Calculated properties

La$_{2}$ZrO$_{5}$ (001) (space group Pnma) by r2SCAN → surface energy 0.96 J/m^2